Calculated properties

Within HSE06, a neutral native boron interstitial in Ba2SrPt7B2 (C2/m, no. 12) (cell size N_atoms = 36) is found to have a N(E) within ~0.4 eV of E_F of 0.228 states/eV per atom. Within PET-MAD-S 1.6 (machine-learned potential), Ge4C (R-3m, no. 166) is found to have a C44 of 44.27 GPa, a ν (Hill average) of 0.251, a Vickers hardness predicted by an empirical model of 7.663 GPa, a speed of sound (longitudinal, polycrystalline) of 5.276 km s⁻¹, a polycrystalline transverse sound velocity of 3.041 km s⁻¹ and an elastic-constant Debye temperature T_D of 381.4 K. Within r2SCAN, S substituting for N (next to 3 Ta and 3 Ti) in Ti2TaW2N5 (P3m1) (1 in 20) is found to have a substitutional energy of 2.30 eV. A neutral native phosphorus interstitial in ordered In0.75Al0.25P0.25Sb0.75 (Pmm2, no. 25) (relative to the pure elements, supercell of 32 atoms) was studied in r2SCAN, where its formation energy E_f equals 1.78 eV.